Computed values

When B2 MnPd is calculated with r²SCAN (remark: not the ground state; without LO-TO splitting), the highest-frequency Γ mode without LO–TO splitting is 204 cm^-1.